Calculated properties

| Crystal | Space group | Functional | Calculated excess of the least direct gap over the band gap by G0W0 with spin-orbit coupling [eV] |
|---|---|---|---|
| LaTiSbO6 | No. 149 | G0W0 from r2SCAN (with r2SCAN's spin-orbit coupling added) | 0.15 |